First-principles data

## otherwise H-covered Si(001)-2×1, reaction GeH3SiH3(g) → GeH3* + SiH3* (dissociative adsorption) at the two atoms of one dimer (bare Si and bare Si), 2.36 nm² cell
transition-state theory on r2SCAN+rVV10 results
remark: this method missed its lab check on barriers; a lower path may exist
log10 of the first-order rate constant in s⁻¹ for barrier crossing from the adsorbed state at 800 °C: 8.7
log10 of the first-order rate constant in s⁻¹ for barrier crossing from the adsorbed state at 1000 °C: 9.3